Computed values

Crystal	Case	Functional	Remark	Result
a-Si2N2O terminated by NH2 (1.7 nm⁻²), OH (3.4 nm⁻²) and NH (3.4 nm⁻²)	C atom (bonded to H and 2 C) of intact adsorbed hexafluoroacetylacetone (enol), surface coverage 0.85 nm⁻²	r²SCAN+rVV10	one small patch, and a learned potential made the glass; the surface is metastable, as it has a lower form; at best metastable, as a reacted form is lower	carbon–hydrogen bond length 1.08 angstrom; shortest C-C bond distance 1.34 angstrom; longest C–C bond length 1.48 angstrom; perpendicular height above the outermost heavy atom of the adsorbate-free substrate 1.2 angstrom
a-Si3N4 terminated by F (4.3 nm⁻²) and NH (4.3 nm⁻²)	C atom (bonded to 3 H and N; one of 2 alike) of intact adsorbed HNMe2, surface coverage 0.86 nm⁻²	r²SCAN+rVV10	one small patch, and a learned potential made the glass; the surface is metastable, as it has a lower form	carbon–hydrogen bond length 1.09 angstrom; carbon–nitrogen bond length 1.48 angstrom; perpendicular height above the outermost heavy atom of the adsorbate-free substrate 1.3 angstrom
amorphous HfO2 with 6.7 F per nm²	C atom (bonded to 2 H, C and Al, and to Hf of the surface) of intact adsorbed AlEt3, coverage 0.84 per nm²	r²SCAN+rVV10	one small patch, and a learned potential made the glass; the surface is metastable, as it has a lower form	carbon–hydrogen bond length 1.10 angstrom; bond length d(C-C) 1.54 angstrom; carbon–aluminum bond length 2.05 angstrom; C–Hf bond length to the surface 2.68 angstrom; perpendicular height above the outermost heavy atom of the adsorbate-free substrate -1.2 angstrom
clean Ir(111)	C atom (in CH3; bonded to 3 H, and to Ir of the surface) of the adsorbed product of the step AlMe2(OiPr) → AlMe(OiPr)* + Me*, surface coverage 0.98 nm⁻²	r²SCAN+rVV10	the product may have lower forms	carbon–hydrogen bond length 1.09 angstrom; C–Ir bond length to the surface 2.11 angstrom; perpendicular height above the outermost heavy atom of the adsorbate-free substrate 2.2 angstrom
SiO2(101) (α-cristobalite, single SiOH: 4.9 nm⁻²)	C atom (in C4H11HfO2; bonded to 2 H, O and C; one of 2 alike) of the adsorbed product of the step O-Hf(OEt)3* → O-HfH(OEt)2* + MeCH=O (earlier: Hf(OEt)4 monomer binds at O-H and loses OEt as EtOH), surface coverage 0.61 nm⁻²	r²SCAN+rVV10	the product may have lower forms	carbon–hydrogen bond length 1.10 angstrom; carbon–oxygen bond length 1.40 angstrom; bond length d(C-C) 1.52 angstrom; perpendicular height above the outermost heavy atom of the adsorbate-free substrate 3.5 angstrom